Simulation summary

vdW-DF-C09 run on Li2RbPSe4 [I-42m] finished: formation energy from the elements = -0.87 eV atom⁻¹
HSE06 run on IrNi [Pm-3m, cubic] (remark: doubtful: a missing or small moment may come from starting with too little spin, or none) finished: density of states within about 0.2 eV of the Fermi energy = 0.749 states/eV per atom, Fermi velocity averaged over the Fermi surface = 5.797 10⁵ m/s, Hill shear modulus = 90.44 GPa, E_Hill = 247.5 GPa, single-crystal elastic constant C11 = 330.8 GPa, single-crystal elastic constant C12 = 305.1 GPa
PBEsol run on Zn2Si2P3Sb [C2, monoclinic] finished: theoretical electronic band gap = 0.79 eV
DD-RSH-CAM run on CsLi2Cl2I [P2_1/m, monoclinic] finished: theoretical electronic band gap = 7.77 eV
PBEsol run on CaMgYZn [P4mm, tetragonal] finished: basal-plane resistivity scaling figure of merit (ρ0λ) = 16.89 10⁻¹⁶ Ω m², product of resistivity and electron mean free path along the c direction = 17.63 10⁻¹⁶ Ω m², ν (Hill average) = 0.260, longitudinal wave velocity of the polycrystalline aggregate = 4.401 km/s, polycrystalline transverse sound velocity = 2.507 km/s, Debye characteristic temperature from elastic data = 281.7 K
HSE06 run on Nb6RhNi [Pm-3] finished: ν (Hill average) = 0.315, longitudinal wave velocity of the polycrystalline aggregate = 6.007 km/s, polycrystalline transverse sound velocity = 3.120 km/s, Debye characteristic temperature from elastic data = 408.6 K
PBEsol run on MgHgSi2As3P [P1, triclinic] (remark: without LO-TO splitting) finished: highest-frequency Γ mode without LO–TO splitting = 451 cm^-1
SevenNet-0 (machine-learned potential) run on MgSc2CSn [P4/mmm, tetragonal] finished: frequency of the lowest Γ-point optical mode (negative values denote imaginary frequencies) = 97.44 cm^-1